clean (100) facet of TiC, ordered monolayer of the thiol C12H26S (R-SH → RS* + ½ H2, R = dodecyl), molecules packed at 3.57 per nm², 1 to a cell by optB88-vdW on rev-vdW-DF2 geometries (remark: this kind of calculation missed its lab check; such changes were mostly too negative; noisy by about 0.05 eV) => work function change upon coating -1.78 eV
NbP (I41md), free-standing 0.66 nm thick (112) film, 6 atomic layers, unlike faces with the top one Nb-terminated, with 3.4 O atoms/nm² adsorbed in an ordered layer on the top face, 300 K, current along [11-1] by DFT-r2SCAN (remark: not checked against measurements) => ballistic conductance per unit width 1.92 G₀/nm, ballistic conductance per unit cross-sectional area 0.227 ×10¹⁵ S/m², ratio of ballistic conductance per cross-sectional area to that of the bulk 6.42, σ/σ_bulk (same constant τ) 3.41
tetragonal SrTiO3 (I4/mcm), Os on Ti's site, charge +2, spin 1, about C1 symmetry, nucleus: Os with 6 O at 1.87 to 1.96 Å, part of the defect and with the most spin by PBEsol on HSE06 geometries (remark: transition-metal guests' couplings missed their lab check; much of the isotropic part may be the PAW potential's error; the PAW potential made test molecules' isotropic parts too large; some of the distortion may be the host's own; the orbital term is left out, and may be large; the isotropic part lacks core polarization) => isotropic hyperfine interaction constant for the osmium-189 nucleus -195 MHz
amorphous In-Zn-O with In:Zn = 1:3, In atom (with a share of the trapped electrons; neighbours O at 2.12, 2.23, 2.26, 2.26 and 2.45 Å; nearest metal In at 3.04 Å; 2.0 Å from the defect) at an O vacancy (charge 0; the missing O was bonded to 2 In and 2 Zn; nearest metals In at 1.5 Å, In at 2.0 Å, Zn at 2.5 Å, Zn at 2.9 Å and Zn at 3.0 Å) by HSE06 on r²SCAN geometries (remark: such values missed their lab check, which had only other elements; a learned potential made the glass; includes a lasting rearrangement of the glass) => C_Q(¹¹⁵In) -215 MHz, quadrupolar asymmetry parameter η_Q 0.70
surface step Co(CO)3(NO)(ads) → Co(CO)2(NO)(ads) + CO(ads) on Al/Co-terminated CoAl(110) with a preadsorbed CH3CH(CH2)CH3 coverage of 2.2 nm⁻², periodic surface cell of 0.91 square nanometres by harmonic transition-state theory on optB88-vdW//rev-vdW-DF2 (remark: the same calculation in rev-vdW-DF2 missed its lab check on clean surfaces' barriers; any barrier to entering the layer is left out; the saddle is mainly another motion than the bond's breaking; may be too fast, as any rise to the separated fragments isn't counted) => common logarithm of the reaction probability per surface collision from the gas phase at 300 °C, layer blocking not included 0.0
one Cs atom on free-standing graphene with a divacancy whose 4 rim atoms are replaced by N and O in turn by r²SCAN+rVV10 (remark: not checked against measurements) => barrier to cross the sheet from its landing position 6.37 eV
ordered Hf0.5Zr0.5O2 (Cmmm), manganese dopant on a zirconium site by DFT-r2SCAN => number of unpaired electrons in the +2 charge state 1, number of unpaired electrons in the 0 charge state 3, number of unpaired electrons in the -1 charge state 4, number of unpaired electrons in the -2 charge state 5, on-site magnetic moment of Mn in the +2 charge state, integrated over the PAW sphere 2.64 μB, on-site magnetic moment of Mn in the 0 charge state, integrated over the PAW sphere 2.92 μB
Ru(10-10) whose terrace holds 1.1 Cl atoms per nm², etch step *RuCl2 + *Cl → RuCl3(g) (the Ru is an adatom, and takes Cl from the terrace), in-plane supercell area: 0.92 nm2 by rev-vdW-DF2//r²SCAN+rVV10 (remark: not checked against measurements; its electronic state is in doubt; r2SCAN+rVV10's magnetism here may be an artefact; the open-shell product is less sure) => reaction energy to the separated products 7.29 eV, E_des of the gaseous product 6.86 eV
Ti2AlN (P63/mmc), Cd on N's site by DFT-r2SCAN (remark: not checked against measurements) => defect formation energy of dissolved Cd, chemical potentials set by bulk Cd and N2 10.88 eV
amorphous In-Zn-O with In:Zn = 2:1, Zn atom (bonded to 4 O; 3.79 Å from the defect) at an O vacancy holding two H (charge 0; as two H on metals; the missing O was bonded to 1 In and 2 Zn; nearest metals Zn at 2.0 Å, In at 2.1 Å, Zn at 2.3 Å, In at 3.4 Å and In at 3.4 Å) by DFT-r2SCAN (remark: not checked against measurements; a learned potential made the glass; with the core hole its sign may differ) => Zn 1s binding energy shift without final-state effects, relative to the Zn average in the defect-free film -0.43 eV, Zn 1s binding energy shift in the initial-state approximation, relative to the same atom without the defect -0.18 eV
C (Fd-3m), arsenic replacing carbon at the intrinsic stacking fault on the (111) plane, charge state 0, with its electron or hole retained, as under heavy doping by HSE06 on r²SCAN geometries (VASP) (remark: not checked against measurements; the cell has little or no gap) => E_seg at the site nearest the fault plane, negative for binding -0.241 eV
(OH + H)/Ge(100)-(2×1) with one pair on every dimer and all pairs oriented alike along the row, band of the torsion of OH bonded to Ge (the lower in wavenumber of 2 such; one mode per cell) at the reacting site after the step O-H* + Hf(NEtMe)4 → O-Hf(NEtMe)3* + HNEtMe, slab model with a cell area of 1.3 nm² by r²SCAN+rVV10 (remark: not checked against measurements; the product may have lower forms) => IR intensity per cell with the field normal to the surface 1.7 km/mol
the aqueous cleavage of the Si-H bond of SiH(SiH3)(OH)-H (a cluster model of silicon) by F⁻, 3 further explicit waters, etchant at 1 mol/L, associative path by r²SCAN-D4/SMD//B3LYP-D4 (remark: this method missed its lab check) => maximum Gibbs energy rise from the reactants or any minimum to a later transition state at 25 °C 61.7 kJ mol⁻¹, log10 of the reaction rate per bond in 1/s from the Eyring equation at 25 °C with 1 M etchant 2.0
glassy La2Si2O7, reaction Si-O + H2S → Si-SH + H-O of one molecule with one Si-O bond, one site chosen for a low-lying TS, bond length 1.61 Å, attacked Si neighbors: 4 O, leaving O neighbors: 1 Si + 2 La, angles to the bond: 99°, 109° by r²SCAN on r²SCAN+rVV10 geometries (remark: the same calculation in r2SCAN+rVV10 missed its lab check on reaction energies; a learned potential made the glass; other bonds change too; the search is unsure in glasses with a metal; the attacked bond doesn't fully break) => reaction energy relative to the gas-phase molecule and the pristine glass (negative = exothermic) 1.18 eV
fcc Au Σ11 (113)[1-10] symmetric tilt grain boundary containing F solute, one impurity atom per 0.71 nm² by DFT-r2SCAN (remark: not checked against measurements) => energy change on moving the solute from a substitutional site in bulk Au to its most stable site on either fracture surface -1.19 eV
substitutional Rh at the Ru site 0.2 Å below the Ru/Si-terminated (110) surface of CsCl-type RuSi by r²SCAN+rVV10 on rescaled rev-vdW-DF2 geometries (remark: the same calculation in rev-vdW-DF2 missed its lab check on pure metals) => Rh_Ru defect formation energy with chemical potentials from solid Rh and solid Ru -0.46 eV, energy change on moving the impurity to this site from an equivalent site 4.2 Å below the surface -0.47 eV
IrSi (Pnma), sodium dopant on an iridium site by DFT-r2SCAN => QTAIM atomic charge q(Na) 0.76 e, atomic magnetic moment of sodium 0 μB, relaxation volume ΔV_rel 6.5 Å^3, d_min(Na-Si) 2.57 Å, d_min(Na-Ir) 2.78 Å
Pd_5 cluster on β-Si3N4(10-10) with 4.5 NH2 and 4.5 NH groups per nm², unreacted on the surface by r²SCAN+rVV10 (remark: this method missed its lab check; the flat form isn't level) => energy of the heaped or upright form relative to the flat-lying form -0.85 eV
Si-I, complex formed by a manganese interstitial and gold at a substitutional site, charge -1, spin 5/2, about C3v symmetry, nucleus: Si with 3 Si at 2.33 to 2.39 Å, 1 Au at 2.43 Å and 1 Mn at 2.76 Å, 2.76 Å from the atom with the most spin, mean of 3 alike by r²SCAN on HSE06 geometries (remark: sensitive to the k-mesh; rough, as it's sensitive to the k-mesh; the isotropic part lacks core polarization) => ²⁹Si isotropic hf coupling (A_xx + A_yy + A_zz)/3 -6.15 MHz, anisotropic HF interaction constant b for ²⁹Si (defined by A∥ = a + 2b) -1.71 MHz
elementary step acac* + H2O2* -> Hacac* + OOH* on the Ni(111) surface, Hacac: acetylacetone (enol), acac: acetylacetonate by r²SCAN+rVV10//rev-vdW-DF2 (remark: the same calculation in rev-vdW-DF2 missed its lab check; only an estimate, as no saddle converged; a reactant or product has no intact minimum) => activation energy relative to the separately adsorbed reactants 0.38 eV
amorphous InGaZnO4 generated with a cooling rate of 270 K/ps, O atom (bonded to 2 Ga and 1 Zn; to 1 In, 1 Ga and 1 Zn without the defect; 2.47 Å from the defect) at an O vacancy with one H 3.0 Å away (charge -1; as H on metal; the missing O was bonded to 1 In, 1 Ga and 1 Zn; the metals nearest to the vacant site are Zn at 1.6 Å, In at 2.0 Å, Ga at 2.5 Å, Zn at 3.1 Å and Zn at 3.5 Å) by DFT-r2SCAN (remark: not checked against measurements; a learned potential made the glass; it may ionize in a larger cell; metals trap two of the electrons, and in HSE06 such forms are almost never as stable as charge +1; includes a lasting rearrangement of the glass; without the cell's charged background, about 0.2 eV higher per unit of positive charge; with the core hole its sign may differ) => O 1s binding energy shift without final-state effects, relative to the O average in the defect-free film -0.42 eV, O 1s binding energy shift in the initial-state approximation, relative to the same atom without the defect 0.12 eV
OC(O)CC(O)O* → CC(O)O* + CO2* on Ir(100) by RPBE//rev-vdW-DF2 (remark: not checked against measurements) => reaction energy at infinite separation of the adsorbed species 0.24 eV
perovskite BaZrO3 supercell of 8 formula units with 1 Ba removed and 2 H added interstitially, lowest-energy supercell configuration found, free of stress, orthorhombic Pmm2, pseudocubic cell edges a ≤ b ≤ c by r²SCAN+rVV10 (remark: not checked against measurements; includes local shifts around the defects) => mean Zr polar displacement along the a axis 0.000 Å, b component of the average Zr polar displacement 0.058 Å, average c-axis polar displacement of zirconium atoms 0.000 Å, ionic polarisation using formal charges 7.8 μC cm⁻²
gaseous MoF5(NCO), name: pentafluoro(isocyanato)molybdenum by G0W0@ωB97X-D3(BJ)//ωB97X-D3(BJ) (remark: not checked against measurements) => binding energy of occupied level 7 counted down from the HOMO, degenerate levels counted once 17.8 eV, binding energy of occupied level 8 counted down from the HOMO, degenerate levels counted once 17.9 eV, binding energy of occupied level 9 counted down from the HOMO, degenerate levels counted once 18.1 eV, binding energy of occupied level 10 counted down from the HOMO, degenerate levels counted once 18.7 eV, binding energy of occupied level 11 counted down from the HOMO, degenerate levels counted once 19.0 eV, binding energy of occupied level 12 counted down from the HOMO, degenerate levels counted once 20.0 eV